DFT results

| crystal | space group | case | functional | V/N [Å³/atom] |
|---|---|---|---|---|
| Zn2SnGeN4 | Pc, No. 7 | +1.5% uniaxial strain along [001] | PET-MAD-S 1.6 (machine-learned potential) | 12 |